r²SCAN+rVV10 gives HgInBr (P4/nmm) an electronic DOS at the Fermi energy of 0.11 per eV per atom.
DFT (r2SCAN) predicts that NiPd5Al6 (Immm) has an electronic DOS at the Fermi energy of 0.32 per eV per atom.